DFT results

Q: What does DD-PBE0 on HSE06 geometries give for a Ni atom occupying a Sn lattice site (NiSn) in rutile SnO$_2$ (P4$_2$/mnm, No. 136) (charge -1, spin 3/2, about D2h symmetry, nucleus: Sn with 6 O at 2.03 to 2.09 Å, 3.68 Å from the atom with the most spin, mean of 4 alike) (remark: the ground state is unsure; the isotropic part lacks core polarization)?
A: The isotropic component of the tin-119 hyperfine tensor is -2.15 MHz and the anisotropic part (A∥ − a)/2 of the ¹¹⁹Sn hyperfine interaction is -1.71 MHz.